First-principles data

As substituting for Se (site 3 of 3) in Sb2Se3 in P21/m (1 in 24) was studied in HSE06 hybrid DFT (remark: doubtful: the cells may differ in a second way, such as a distortion that only some of them made, so their differences needn't come from the stated change), where its calculated largest spacing between adjacent energy levels near the Fermi level equals 0.718 eV. Experiment gives undoped Sb2Se3 (orthorhombic, Pnma) a band gap of 1.2 eV.